* GdLaS<sub>2</sub> (R-3m): r²SCAN mean Bader charge (La) 1.51 e, mean Bader charge (Gd) 1.67 e, mean Bader charge (S) -1.59 e
* Fe<sub>14</sub>O<sub>15</sub> (P-1): r2SCAN+U mean Bader charge (Fe) 1.49 e, mean Bader charge (O) -1.39 e